DFT results

r2SCAN+rVV10 with HSE06 band edges gives Se on In's site in SrIn2Se4 (space group Fddd) (site 32h at 0.09 0.0 0.95) (remark: further charges may be stable) an emission width at 300 K (electron capture at charge 0) of 0.50 eV.
DFT-r2SCAN predicts that a random alloy of (CoxRh1−x)2MnAl (x = 0.75) (space group Fm-3m, No. 225) has a mixing energy of 16.2 meV/atom, an interaction parameter of 0.173 eV per shared site, a net spin moment of 1.06 μB/atom, a density of 7.68 g/cm³ and a volume above Vegard's law of 0.9 %.
r2SCAN with HSE06 band edges predicts that Li substituting for Mg in Ba2MgSi2O7 (space group P-42_1m, No. 113) (remark: further charges may be stable) has a zero phonon line (electron capture at charge 0) of 4.46 eV, a relaxation energy (electron capture at charge 0) of 1.31 eV, a mean phonon energy (electron capture at charge 0) of 69 meV, a lower bound on the Huang Rhys factor (electron capture at charge 0) of 18.9, a classical barrier to nonradiative capture (electron capture at charge 0) of 1.90 eV and an emission peak if radiative (electron capture at charge 0) of 3.15 eV.
r2SCAN with HSE06 band edges gives Mg substituting for Ga in ordered Ga0.5Al0.5N (space group Pmc2_1, No. 26) (growth conditions giving the lowest defect formation energy) (remark: further charges may be stable) a formation energy with Fermi level at valence band top (charge 0) of 2.04 eV and a formation energy with Fermi level at valence band top (charge -1) of 2.83 eV.